Computed values

| compound | space group | system | functional | remark | result |
|---|---|---|---|---|---|
| GaP | - | sulfur-magnesium pair (S$_{P}$–Mg$_{Ga}$) | DFT (r2SCAN) | - | E$_{b}$ (positive if bound) for (Mg$_{Ga}$-S$_{P}$)$^{×}$ from Mg$_{Ga}$′ + S$_{P}^{•}$ 0.83 eV |
| columbite-type MgV2O6 | Pbcn | O vacancy, site 8d at 0.08 0.12 0.6 | r2SCAN with HSE06 band edges | further charges may be stable | zero-phonon line for hole capture in charge state +1 2.57 eV; lattice relaxation energy for hole capture by the +1 charge state 0.79 eV; average phonon energy ⟨ħω⟩ for hole trapping at a defect of charge +1 74 meV; Huang–Rhys factor S (lower bound, hole capture, q = +1) 10.6; classical activation barrier to radiationless hole capture at a centre of charge +1 1.01 eV; free-to-bound emission peak (radiative hole capture, initial q = +1) 1.78 eV |
| Zn3N2 | Ia-3 | (110) surface, ending in Zn2N over Zn2N2, from the bulk band edges | hybrid DFT (HSE06) | - | ionization potential (IP) 4.4 eV |
| HfS$_{3}$ (010) | Cmcm, #63 | terminated by 2 S over Hf, from the bulk band edges | r2SCAN+rVV10 | - | ionization potential (IP) 6.0 eV |